First-principles data

Crystal & System & Theory & Remark & Quadrupole coupling C_Q of ¹⁷O [MHz] & Field-gradient asymmetry η \\
\hline
am-InGaZnO$_{4}$ & O atom (bonded to 3 Ga; 3.56 Å from the defect) at interstitial H (charge -1; as H on metal; nearest metals Zn at 1.6 Å, Zn at 1.7 Å, Ga at 2.5 Å, Ga at 2.8 Å and In at 3.5 Å) & r²SCAN & such values missed their lab check; a learned potential made the glass; usually not the lowest form at this charge; includes a lasting rearrangement of the glass & 5.73 & 0.19 \\